Calculated properties

Mg3W5Ag2 (P4/mmm); r2SCAN meta-GGA; volume 16.6 Å³ per atom
BaSr7Ti4Tc4O24 (P4/mmm); r2SCAN meta-GGA; volume 12.3 Å³ per atom
NbSeF2 (No. 123); r2SCAN+rVV10; volume 19.7 Å³ per atom
Ca2TaVO6 (P21/c); r2SCAN meta-GGA; volume 11.6 Å³ per atom